Simulation summary

Compound, Symmetry, Case, measured, Theory, Remark, Result
intermetallic BaMgPt, "Pnma, no. 62", "wavelength: 633, thickness: 10", -, DFT (r2SCAN), -, chroma C* 18; integrated solar absorptance A_sol of an optically flat surface 43 %; visible light transmission (VLT) at 10 nm film thickness 41 %; width of the hyperbolic energy window 0.00 eV; difference in reflectivity between polarization directions at a wavelength of 633 nm 4 points
potassium telluride (KTe3), "Cmcm, no. 63", "wavelength: 633, thickness: 10", -, "PBE, for the best-conducting or the mean polarisation", -, ħω_p of the lowest plasmon (most conductive polarisation or polarisation average) 4.25 eV
MgHgO2, R-3m, -, -, "r2SCAN, averaged at 300 K", -, average effective mass of holes 2.12 mₑ
strontium zirconium oxide (SrZrO3), "R-3c, no. 167", -, SrZrO3 (Pnma): density 5.48 g/cm³, DFT (r2SCAN), -, mass per unit volume 5.40 g cm⁻³; formation energy ΔEcp relative to the most competing phases 7 meV/atom; crystal binding energy relative to isolated atoms 6.79 eV/atom
CuScS2, P3m1, temperature: 300, -, DFT (r2SCAN), -, "mean free path above which phonons carry half of the heat at room temperature (Boltzmann transport, r²SCAN) 64.1 nm"
lithium strontium phosphide (LiSrP), "P6_3/mmc, no. 194", -, -, r2SCAN+rVV10, -, static dielectric constant 19.4
lithium nickel oxide (Li2Ni3O5), "C2/m, no. 12", -, -, "r2SCAN+U, harmonic", -, "lowest optical phonon frequency at Γ from r2SCAN+U (negative if imaginary) 228 cm^-1; max. phonon frequency at q = 0 (r2SCAN+U, without NAC) 544 cm^-1; min ωph(q) over cell-doubling q (r2SCAN+U, < 0 if imaginary) -213 cm^-1; r2SCAN+U most negative phonon frequency (0 if no imaginary modes) -213 cm^-1; phonon ω_max (r2SCAN+U) 571 cm^-1"
Cd2ZnTe3, Imm2, -, -, "r2SCAN+rVV10 with independent particles and r2SCAN+rVV10's gap, at long wavelengths", -, IPA birefringence Δn(0) in the static limit 0.013; index of refraction n(λ → ∞) at the independent-particle level 2.81
thorium telluride (ThTe3), "P2_1/m, no. 11", -, -, "r2SCAN+rVV10, averaged at 300 K", -, average effective mass of holes 1.18 mₑ
cesium palladium arsenide (CsPd2As2), "P4/mmm, no. 123", -, -, DFT (r2SCAN), -, ΔEf -0.44 eV/atom
Cd3Sc2Ge3O12, Ia-3d, -, refractive index 1.974 (at 589 nm), "r2SCAN, of the electrons alone, at long wavelengths", -, index of refraction 1.994; birefringence Δn 0.000
lithium yttrium carbide (LiYC), "P-6m2, no. 187", -, -, hybrid DFT (HSE06), -, mass per unit volume 4.44 g cm⁻³; formation energy ΔEcp relative to the most competing phases 400 meV/atom
Rh2HfAl, Fm-3m, -, -, DFT (r2SCAN), the magnetic order is undecided, magnetic moment 0.07 μB/atom
CsHBr2, "R-3m, no. 166", -, -, hybrid DFT (HSE06), -, calculated E_gap 5.34 eV
yttrium lead hydride (YPbH), "P-6m2, no. 187", -, -, DFT (r2SCAN), -, calculated E_gap 0.00 eV
zinc gallium tantalum nitride (Zn2GaTaN4), "I-4, no. 82", -, -, DFT (r2SCAN), -, mean atomic volume 12.2 Å^3/atom